Simulation summary

CuGa (space group Pnma) by r²SCAN → B<sub>0</sub> 109 GPa
GdCoGe2 (space group Cmcm) by r²SCAN → magnetic moment 0.00 μB per atom